{"compound": "monoclinic Li₂ThSnSe₄", "space_group": "P2/m", "system": "(001) plane strained biaxially by -2%", "method": "DFT-PBEsol", "volume [Å³ per atom]": 23.3}
{"compound": "Rh2Ni2Mg3In", "space_group": "Fmmm", "system": "+3% biaxial strain in the (100) plane, other dimensions held", "method": "DFT (r2SCAN)", "remark": "without LO-TO splitting", "top optical phonon [cm⁻¹]": 303}
{"compound": "tetragonal LaPdAsF", "space_group": "P4/nmm", "method": "PET-MAD-S 1.6 (machine-learned potential)", "remark": "doubtful: it relaxed to a cell whose proportions differ from the given one's by over 8%; without LO-TO splitting", "top optical phonon [cm⁻¹]": 269}
{"compound": "monoclinic Al₂In₂SnO₈", "space_group": "C2/m", "method": "r²SCAN0", "computed band gap [eV]": 5.28}
{"compound": "monoclinic BaSr₃Mg₂P₄", "space_group": "Cm", "method": "DFT (r2SCAN)", "hole mass (harmonic mean over directions) [m_e]": 0.605, "highest zone-centre vibration of the computed cell [cm⁻¹]": 316.7}
{"compound": "tetragonal MoIrZn", "space_group": "P4mm", "method": "hybrid DFT (HSE06)", "lowest optical phonon at the zone centre (negative if imaginary) [cm⁻¹]": 78.86}
{"compound": "rhombohedral Lu₂Rh₃Ge", "space_group": "R3̄m", "method": "DFT-PBEsol", "volume [Å³ per atom]": 16.7}
{"compound": "monoclinic TiP₄", "space_group": "C2/m", "method": "PET-OMat-S (machine-learned potential)", "volume [Å³ per atom]": 17.2}
{"compound": "tetragonal La₂NiAg", "space_group": "P4/mmm", "method": "SevenNet-0 (machine-learned potential)", "elastic constant C11 [GPa]": 71.56, "elastic constant C12 [GPa]": 42.93, "elastic constant C13 [GPa]": 43.59, "elastic constant C33 [GPa]": 75.50, "elastic constant C44 [GPa]": -105.6}
{"compound": "monoclinic InGa₂BSb₃P", "space_group": "Cm", "system": "(010) plane strained biaxially by -1%", "method": "DFT-PBEsol", "volume [Å³ per atom]": 24.6}
{"compound": "trigonal Rh₃PtGa₂", "space_group": "P3̄m1", "method": "DFT (r2SCAN)", "computed band gap [eV]": 0.00}
{"compound": "GaPOS3", "space_group": "P1", "method": "hybrid DFT (HSE06)", "volume [Å³ per atom]": 21.4}
{"compound": "monoclinic K₂InBr₅", "space_group": "C2", "method": "r²SCAN+D3(BJ)", "hole mass (harmonic mean over directions) [m_e]": 3.150}
{"compound": "tetragonal Mg₂SnSe₄", "space_group": "I4̄2m", "method": "PET-OMat-S (machine-learned potential)", "energy of formation [eV per atom]": -0.83}
{"compound": "rhombohedral InWN₃", "space_group": "R3c", "method": "DFT-PBEsol", "static permittivity": 39.6}
{"compound": "tetragonal MgTaRh₂", "space_group": "P4/mmm", "method": "LDA (VWN)", "density of states within about 0.2 eV of the Fermi level [states/eV per atom]": 0.817, "mean Fermi velocity [10⁵ m/s]": 3.330}
{"compound": "monoclinic PdTeSe", "space_group": "P2₁/m", "method": "DFT-PBEsol", "electron-phonon coupling constant λ": 0.453, "electrons' mean free path at 300 K [nm]": 7.350}
{"compound": "tetragonal ordered CdS₀.₄Te₀.₆", "space_group": "I4̄m2", "method": "DFT (r2SCAN)", "volume [Å³ per atom]": 30.9}
{"compound": "tetragonal GaAl₂As₃", "space_group": "I4̄m2", "system": "(110) plane strained biaxially by -1.2%", "method": "GFN1-xTB (tight binding)", "energy relative to the unstrained cell [meV/atom]": 1.703, "mean in-plane stress, positive in tension [GPa]": -1.032}
{"compound": "monoclinic Na₂AcYS₄", "space_group": "P2/m", "system": "P = 3 GPa", "method": "DFT (r2SCAN)", "lowest optical phonon at the zone centre (negative if imaginary) [cm⁻¹]": 61.62}
{"compound": "TiSn3S6Se2", "space_group": "R-3m", "method": "PET-MAD-S 1.6 (machine-learned potential)", "volume [Å³ per atom]": 23.7}
{"compound": "ZnSnS2", "space_group": "Pmc21", "method": "rev-vdW-DF2", "volume [Å³ per atom]": 25.8}
{"compound": "AgCuZnSiSe4", "space_group": "I-4", "system": "+1% biaxial strain in the (100) plane", "method": "DFT-PBEsol", "volume [Å³ per atom]": 22.2}
{"compound": "rhombohedral Hf₂ZrN₂", "space_group": "R3̄m", "method": "HSE12", "computed band gap [eV]": 0.00}
{"compound": "orthorhombic Ba₄PCl₅", "space_group": "Immm", "method": "vdW-DF-C09", "volume [Å³ per atom]": 34.3}
{"compound": "BeSnAs2", "space_group": "I-42d", "system": "on the lattice of BeSnP2", "method": "hybrid DFT (HSE06)", "computed smallest direct gap [eV]": 1.270}
{"compound": "monoclinic Ge₂SO₃", "space_group": "Cm", "method": "rVV10", "bulk modulus [GPa]": 56}
{"compound": "tetragonal Ru₂HfSi", "space_group": "P4/mmm", "method": "hybrid DFT (HSE06)", "computed band gap [eV]": 0.00}
{"compound": "rhombohedral NaBrCl₂", "space_group": "R3̄m", "method": "DFT-PBEsol", "lowest optical phonon at the zone centre (negative if imaginary) [cm⁻¹]": -52.32, "mean electronic relative permittivity": 3.679, "long-wavelength refractive index (mean over directions)": 1.918, "birefringence (extraordinary less ordinary index)": 0.691}
{"compound": "tetragonal NaKSe", "space_group": "P4/nmm", "method": "DFT-PBEsol", "energy of formation [eV per atom]": -0.89}
{"compound": "Sc2Se", "space_group": "P-3m1", "method": "DFT (LDA)", "computed band gap [eV]": 0.00}
{"compound": "rhombohedral ordered Ge₀.₄₃₇₅Si₀.₅₆₂₅", "space_group": "R3m", "method": "DFT (LDA)", "remark": "doubtful: it includes the strain energy of another functional's geometry", "energy of formation [eV per atom]": 0.02}